Simulation summary

| compound | space group | case | theory | remark | result |
|---|---|---|---|---|---|
| H diffusion toward the bulk at the Si-terminated PtSi(011) surface | - | axes b < a < c, 1.3 H atoms/nm², from its most stable site up to 2.37 Å deep to that 2.37 to 4.73 Å deep | RPBE on rescaled rev-vdW-DF2 geometries | not checked against measurements; a host atom moved far off its site; a lower route may have been missed | overall activation barrier Ea (not ZPE-corrected) 0.76 eV |
| AlRu | Pm-3m, no. 221 | [111] tensile test at a constant confining pressure of 8 GPa, other stresses relaxed, stress and strain measured from the hydrostatically compressed state | r2SCAN | run without spin, though a magnetic state lies lower at the highest stress; past the first instability in r2SCAN | transverse strain perpendicular to the loading direction and to [1-10] at 15% tensile strain -3.8 %; transverse strain perpendicular to the loading direction and to [1-10] at 17.5% tensile strain -4.4 %; transverse strain perpendicular to the loading direction and to [1-10] at 20% tensile strain -5.1 %; transverse strain perpendicular to the loading direction and to [1-10] at 22.5% tensile strain -5.7 %; transverse strain perpendicular to the loading direction and to [1-10] at 25% tensile strain -6.3 %; transverse strain perpendicular to the loading direction and to [1-10] at 27.5% tensile strain -6.9 % |
| Ge | Fd-3m, no. 227 | In substituting for Ge at an extrinsic stacking fault (ESF) on (111), charge state 0, carrier included as in heavily doped material, relative to the bulk site | r²SCAN (VASP) | not checked against measurements | segregation energy in a cubic-stacked layer 1.2 Å from the fault centre -0.032 eV; E_seg (hexagonal stacking, 2.0 Å from the fault midplane) -0.057 eV; E_seg (hexagonal stacking, 4.5 Å from the fault midplane) -0.049 eV; segregation energy in a cubic-stacked layer 5.3 Å from the fault centre -0.027 eV; segregation energy in a cubic-stacked layer 8.6 Å from the fault centre -0.003 eV |
| amorphous Si2N2O (1.7 NH2/nm², 3.4 OH/nm², 3.4 NH/nm²) | - | reaction N-H* + HfCl4 → N-HfCl3* + HCl, 10 Pa gas pressure, 1.18 nm² cell | transition-state theory on r²SCAN+rVV10 | this method missed its lab check on sticking probabilities; a lower path may exist; includes a surface proton's move; its edge-sharing tetrahedra may be unusually reactive; one patch of a glass that a learned potential made; the slab has a lower form; with estimated vibrations | log10 of the prefactor of the reaction from the adsorbed state in s⁻¹ at 250 °C 12.5; log10(k/s⁻¹) from the adsorbed state at 250 °C -2.6 |